We ran DFT-r2SCAN on LiK2As in Cmcm and found that its minimum optical phonon frequency ω_min at the Γ point (imaginary modes negative) is 72.75 cm⁻¹. When Ni3Ti-type Pt3Ti is calculated with TPSS, the calculated Eg is 0.00 eV. We ran HSE12s on InScSi2O7 in Imma ((001)-plane biaxial strain: -3%, cell clamped out of plane) and found that its calculated Eg is 5.35 eV. When C4H3IN2 in Pnma is calculated with PET-MAD-S 1.6+D3(BJ) (machine-learned potential), the atomic volume is 13.0 Å³ per atom.